DFT results

| Formula | Case | Theory | Remark | Gibbs energy of the second intermediate relative to the separated reactants (adduct, 25 °C) [kJ/mol] |
|---|---|---|---|---|
| Si(OH)3–OSi(OH)3 + H2O (aqueous Si–O cleavage assisted by H3PO4, SiO2 cluster model) | 3 additional explicit H₂O, etchant at 1 mol L⁻¹, associative reaction path | r2SCAN-D4/SMD//B3LYP-D4 | this method missed its lab check; a structure keeps a stray imaginary mode | 71.4 |
| acid hydrolysis of the Si–N bond in the silicon nitride cluster model SiF3-NHSiH3 by H3O⁺ in aqueous solution | 3 additional explicit H₂O, etchant at 1 mol L⁻¹, associative reaction path | ωB97M-V/C-PCM//B3LYP-D4 | this method missed its lab check; a structure keeps a stray imaginary mode; probably too high, as the hydronium must stay beside the bond | 14.1 |